Calculated properties

At the HSE06 on r2SCAN geometries level, an In atom (neighbours O at 2.07, 2.09, 2.13, 2.14 and 2.24 Å; nearest metal In at 3.01 Å; 5.65 Å from the defect) at an O vacancy (charge +1; the missing O was bonded to 3 In; nearest metals In at 1.9 Å, In at 2.0 Å, In at 2.6 Å, Ga at 2.9 Å and In at 3.1 Å) in amorphous InGaZnO4 of low density (5.53 g/cm³) (remark: a learned potential made the glass; this form is never the stable one in HSE06) shows a s-projected atomic spin population (PAW sphere) of 0.001 electrons, an α minus β p-electron population in the atom's PAW sphere of 0.000 electrons and an on-site d spin population (PAW sphere) of 0.001 electrons.